DFT results

Calculations on thermal ALD of Ir on Ir(111) from IrCl3, then O2 (doses: 10 Pa for 2 s then 100 Pa for 10 s, with 5 s purges) with a mean-field microkinetic model on r²SCAN+rVV10//rev-vdW-DF2 (worse than guessing on published processes) (remark: this model missed its lab check; no growth of Ir, with solid IrO2 favoured; that may be false, as this functional puts deposition too far uphill; not yet steady) yield a net Ir growth per cycle (200 °C) of 0.00 atoms/nm².